Simulation summary

HISS+SOC gives LuAlSi<sub>2</sub>O<sub>7</sub> [No. 5] (remark: doubtful: it includes the strain energy of another functional's geometry) an enthalpy of mixing ΔH<sub>mix</sub> from the C2/m end members Lu<sub>2</sub>Si<sub>2</sub>O<sub>7</sub> and Al<sub>2</sub>Si<sub>2</sub>O<sub>7</sub> of 3.585 meV atom⁻¹.